FeCo3 [C2/c, no. 15] by MEAM (force field) => incompressibility 200 GPa